low-cristobalite SiO₂(101) with 4.9 single silanol groups per square nanometre, reaction O-Hf(C5H5)(NMe2)2* + MeOH → O-Hf(C5H5)(NMe2)(OMe)* + HNMe2 (co-reactant's ligand exchange; following O-H* + HfCp(NMe2)3 → O-Hf(C5H5)(NMe2)2* + HNMe2; the grafted Hf is bonded to one O of the surface), 1.63 nm² cell / r²SCAN+rVV10 / product-state bond length of the newly formed Hf–O bond 2.01 Å / product-state bond length of the newly formed H–O bond 0.98 Å